Crystal & System & Theory & Remark & Energy of reaction with all species adsorbed separately [eV] \\
\hline
step N$_{2}$H$_{4}$* + O* → NH$_{2}$NH* + OH* on Ru(0001) with a preadsorbed O coverage of 11.8 nm⁻² & supercell area of 1.02 nm² & optB88-vdW//rev-vdW-DF2 & not checked against measurements & -0.26 \\
reaction MoCp2Cl2* + BH2* → MoCp2Cl* + BH2Cl* on Mo(110) & - & r2SCAN+rVV10//rev-vdW-DF2 & this method puts whole depositions too far uphill & -2.41 \\